Computed values

DFT-r2SCAN gives O interstitial defect in a low-density amorphous InGaZnO<sub>4</sub> network (5.24 g cm⁻³) (site where it relaxes to a peroxide ion in the 0 charge state, with one O coordinated to In at 2.18 and 2.21 Å and the other to Ga at 1.96 Å and In at 2.22 Å) (remark: a learned potential made the glass; not checked against measurements, and a related check on crystals missed; a single hole may be bound too weakly; one site in one model; a lower form of another sort isn't counted) a transition level below conduction band (0/-1) of 1.11 eV, a transition level below conduction band (-1/-2) of 1.33 eV, a transition level above valence band (0/-1) of 0.29 eV and a transition level above valence band (-1/-2) of 0.08 eV.